Simulation summary

With HSE06, we obtain for the (0001) surface of Au6GeBi2 (P-3m1) (11.6 Å film) a theoretical band gap of 0.00 eV. Calculations on CoPtNi3 (I4mm) with HSE06 yield an average DOS within approximately ±0.2 eV of the Fermi level of 0.378 states/eV per atom, a spin polarisation near the Fermi level of -38.79 % and a maximum spin magnetic moment on a single atom of 2.097 μB. With PBEsol, we obtain for PbCd4Te5 (Imm2) an E_f of -0.31 eV atom⁻¹. With r2SCAN, we obtain for the (110) face of SnHgCa2 (Fm-3m, No. 225) (thickness t = 16.0 Å) a VBM depth below vacuum of 3.22 eV. With r2SCAN, we obtain for the (0001) surface of YBiO3 (R-3) (19.7 Å film) a VBM depth below vacuum of 6.40 eV. With HSE06, we obtain for Cu substituting for Pd in Mg4Pd3 (R-3) (1 in 12) a substitution energy of 1.51 eV. Calculations on Ga6InAlTe6S2 (Cm, No. 8) with LDA (remark: doubtful: it includes the strain energy of another functional's geometry) yield an E_f of -0.40 eV atom⁻¹. With HISS, we obtain for the (110) surface of Mg3RhCu2 (P4/mmm) (6.6 Å film) a theoretical band gap of 0.00 eV.